r2SCAN+rVV10 gives RbBaCrS4 (P21/m) a 4p orbital population per Rb atom (occupied states) of 6.0, a rubidium 4p band centre (filled states only, Fermi level at zero) of -10.70 eV, a 5p orbital population per Ba atom (occupied states) of 6.0, a barium 5p band centre (filled states only, Fermi level at zero) of -12.64 eV, a 3d orbital population per Cr atom (occupied states) of 4.9 and a chromium 3d band centre (filled states only, Fermi level at zero) of -3.26 eV.

r2SCAN predicts that CaNiCu (Imma) has a 3d orbital population per Ni atom (occupied states) of 9.1, a nickel 3d band centre (filled states only, Fermi level at zero) of -1.52 eV, a 3d orbital population per Cu atom (occupied states) of 9.8 and a copper 3d band centre (filled states only, Fermi level at zero) of -3.27 eV.

r2SCAN predicts that UCoGe (P6_3/mmc) has a 4s orbital population per Ge atom (occupied states) of 1.2, a germanium 4s band centre (filled states only, Fermi level at zero) of -8.76 eV, a 4p orbital population per Ge atom (occupied states) of 2.8 and a germanium 4p band centre (filled states only, Fermi level at zero) of -2.66 eV.

r2SCAN gives PaOS (P4/nmm) a 6d orbital population per Pa atom (occupied states) of 1.7, a centroid of the occupied Pa 6d PDOS (E_VBM = 0) of -5.47 eV, a 5f orbital population per Pa atom (occupied states) of 1.7, a centroid of the occupied Pa 5f PDOS (E_VBM = 0) of -2.14 eV, a 2p orbital population per O atom (occupied states) of 4.6 and a centroid of the occupied O 2p PDOS (E_VBM = 0) of -5.84 eV.

r2SCAN gives SrLa2BeO5 (Pna21) a 5d orbital population per La atom (occupied states) of 1.2, a centroid of the occupied La 5d PDOS (E_VBM = 0) of -2.13 eV, a 4f orbital population per La atom (occupied states) of 0.2, a centroid of the occupied La 4f PDOS (E_VBM = 0) of -1.28 eV, a 2p orbital population per O atom (occupied states) of 4.9 and a centroid of the occupied O 2p PDOS (E_VBM = 0) of -1.59 eV.

r2SCAN+rVV10 gives GaNb4Te6Se2 (Imm2) a 4s orbital population per Ga atom (occupied states) of 1.2, a centroid of the occupied Ga 4s PDOS (E_VBM = 0) of -7.30 eV, a 4p orbital population per Ga atom (occupied states) of 1.9, a 4d orbital population per Nb atom (occupied states) of 4.2, a centroid of the occupied Nb 4d PDOS (E_VBM = 0) of -2.25 eV and a 5s orbital population per Te atom (occupied states) of 1.7.

r2SCAN predicts that Y8PtGa2 (C2/m) has a 4p orbital population per Ga atom (occupied states) of 2.6 and a gallium 4p band centre (filled states only, Fermi level at zero) of -1.72 eV.

r2SCAN gives Ti5IrZn4 (P4/mmm) a 3d orbital population per Ti atom (occupied states) of 3.1, a titanium 3d band centre (filled states only, Fermi level at zero) of -1.83 eV, a 5d orbital population per Ir atom (occupied states) of 8.0, an iridium 5d band centre (filled states only, Fermi level at zero) of -3.93 eV, a 3d orbital population per Zn atom (occupied states) of 9.9 and a zinc 3d band centre (filled states only, Fermi level at zero) of -7.50 eV.

r2SCAN+rVV10 gives RbP7 (Pbcm) a 4p orbital population per Rb atom (occupied states) of 6.0, a centroid of the occupied Rb 4p PDOS (E_VBM = 0) of -11.48 eV, a 3p orbital population per P atom (occupied states) of 3.4 and a centroid of the occupied P 3p PDOS (E_VBM = 0) of -4.00 eV.

r2SCAN+rVV10 gives GaBi2 (P6/mmm) a 4s orbital population per Ga atom (occupied states) of 1.8, a gallium 4s band centre (filled states only, Fermi level at zero) of -5.11 eV, a 4p orbital population per Ga atom (occupied states) of 1.5, a 6s orbital population per Bi atom (occupied states) of 1.9, a bismuth 6s band centre (filled states only, Fermi level at zero) of -10.89 eV and a 6p orbital population per Bi atom (occupied states) of 3.0.

r2SCAN predicts that Ti3Ni3PdAs4 (Pm) has a 4s orbital population per As atom (occupied states) of 1.6, an arsenic 4s band centre (filled states only, Fermi level at zero) of -12.29 eV, a 4p orbital population per As atom (occupied states) of 3.8 and an arsenic 4p band centre (filled states only, Fermi level at zero) of -4.46 eV.

r2SCAN predicts that LiSb(BO3)2 (P2_1/c) has a 5s orbital population per Sb atom (occupied states) of 0.7, a centroid of the occupied Sb 5s PDOS (E_VBM = 0) of -9.08 eV, a 5p orbital population per Sb atom (occupied states) of 1.1, a centroid of the occupied Sb 5p PDOS (E_VBM = 0) of -5.71 eV, a 2p orbital population per B atom (occupied states) of 1.0 and a centroid of the occupied B 2p PDOS (E_VBM = 0) of -4.63 eV.

r2SCAN predicts that La2Pd5Si2 (P4/mmm) has a 3p orbital population per Si atom (occupied states) of 2.9 and a silicon 3p band centre (filled states only, Fermi level at zero) of -3.28 eV.

r2SCAN predicts that SrGeOS2 (P212121) has a 4s orbital population per Ge atom (occupied states) of 0.9, a centroid of the occupied Ge 4s PDOS (E_VBM = 0) of -8.84 eV, a 4p orbital population per Ge atom (occupied states) of 1.6, a centroid of the occupied Ge 4p PDOS (E_VBM = 0) of -5.31 eV, a 2p orbital population per O atom (occupied states) of 5.0 and a centroid of the occupied O 2p PDOS (E_VBM = 0) of -3.53 eV.

r2SCAN gives ZnSnP2 (P-4m2) a 3d orbital population per Zn atom (occupied states) of 10, a centroid of the occupied Zn 3d PDOS (E_VBM = 0) of -6.84 eV, a 5s orbital population per Sn atom (occupied states) of 1.3, a centroid of the occupied Sn 5s PDOS (E_VBM = 0) of -8.38 eV, a 5p orbital population per Sn atom (occupied states) of 2.2 and a 3p orbital population per P atom (occupied states) of 4.1.

r2SCAN+U+rVV10 predicts that CdMn2SnCl8 (P2/m) has a 4d orbital population per Cd atom (occupied states) of 10, a centroid of the occupied Cd 4d PDOS (E_VBM = 0) of -8.11 eV, a 3d orbital population per Mn atom (occupied states) of 5.2, a centroid of the occupied Mn 3d PDOS (E_VBM = 0) of -3.60 eV, a 5s orbital population per Sn atom (occupied states) of 2.0 and a centroid of the occupied Sn 5s PDOS (E_VBM = 0) of -4.56 eV.